Computed values

formula; symmetry; system; functional; RPA relative energy of the ZrBeSi-type structure [meV per atom]; absolute value of ΔE_RPA relative to the ZrBeSi structure type [meV per atom]
ScNiAs; F-43m; type: ZrBeSi; the RPA on a second structure type (on r2SCAN's orbitals); 63; 63